DFT results

Within r²SCAN+rVV10 with HSE06 band edges, Bi_In in cubic ordered In0.75Al0.25As [No. 215] (ordered phase of the alloy) (remark: such peaks were too low in GaN) is found to have a luminescence peak if a centre of charge 0 captures a hole radiatively of 0.58 eV. Within r²SCAN with HSE06 band edges + a polaron self-interaction correction, B on Si's site in ZrSiO4 [I41/amd] (remark: a charge may not be stable; such peaks were too low in GaN; this method missed its lab check on levels) is found to have a PL peak position for radiative electron capture by the 0 charge state of 3.77 eV. Within r²SCAN with HSE06 band edges, Ti_Ga in luzonite Ga0.75Al0.25As (ordered phase of the alloy) (remark: such peaks were too low in GaN; this method missed its lab check on levels) is found to have a PL peak position for radiative electron capture by the +1 charge state of 0.93 eV. Interstitial Pt in ferroelectric LiNbO3 [R3c] was studied in r²SCAN with HSE06 band edges (remark: a lower state may be missing; the guest may have taken a host atom's site; such peaks were too low in GaN), where its luminescence peak if a centre of charge 0 captures a hole radiatively equals 1.88 eV. Rh on In's site in InAl3P4 [P-43m] (an ordered alloy) was studied in r²SCAN with HSE06 band edges (remark: such peaks were too low in GaN), where its luminescence peak if a centre of charge -1 captures a hole radiatively equals 1.12 eV. Within r²SCAN with HSE06 band edges, Rh_Ti in rhombohedral Pb2ZrTiO6 [No. 160] (remark: such peaks were too low in GaN) is found to have a PL peak position for radiative electron capture by the 0 charge state of 2.03 eV. Within r²SCAN with HSE06 band edges, Au_i in ordered Hf0.5Zr0.5O2 [No. 65] (remark: a lower state may be missing; the carriers may be the host's own; such peaks were too low in GaN) is found to have a luminescence peak if a centre of charge -1 captures a hole radiatively of 2.01 eV. Li_Al in tetragonal ordered AlSb0.5As0.5 [No. 115] (ordered phase of the alloy) was studied in r²SCAN+rVV10 with HSE06 band edges (remark: such peaks were too low in GaN), where its luminescence peak if a centre of charge -2 captures a hole radiatively equals 0.63 eV.